Computed values

crystal	space group	method	result
orthorhombic Mg$_4$Se$_3$S	No. 65	HSE06	theoretical band gap 2.73 eV
orthorhombic dilithium tetrachlorocuprate (Li$_2$CuCl$_4$)	No. 74	HSE06	theoretical band gap 1.93 eV
hexagonal AlHf$_2$TaN$_4$ (aluminum hafnium tantalum nitride)	No. 186	r²SCAN	magnetic moment 0.00 μB/atom
orthorhombic FeNi$_2$B (iron nickel boride)	No. 62	r²SCAN	volume 9.5 Å³/atom